DFT-r2SCAN gives O6 Sn1 Sr1 Ti2 (space group Amm2) a modulus of elasticity in shear of 47 GPa and a modulus of elasticity in tension of 118 GPa. r²SCAN's bands fitted to HSE06's (with spin-orbit coupling) gives Cu3 Ga3 Ge4 Hg2 Te16 (space group P-4) an input bandgap (HSE06+SOC) of 0.97 eV.